First-principles data

## orthorhombic (Pca2_1) Hf₀.₅Zr₀.₅O₂(111) ferroelectric capacitor with Ru(0001) electrodes at zero bias, 4 cation planes thick, ordered alloy, hcp Ru strained to fit the film, abrupt single-domain model, polarization counted from cubic fluorite, planes counted from the interface that the polarization points away from
r2SCAN+rVV10 results
remark: not checked against measurements
out-of-plane component of the cation–anion relative polar displacement for cation layer 1: 0.17 Å
out-of-plane component of the cation–anion relative polar displacement for cation layer 2: 0.19 Å
out-of-plane component of the cation–anion relative polar displacement for cation layer 3: 0.18 Å
out-of-plane component of the cation–anion relative polar displacement for cation layer 4: 0.23 Å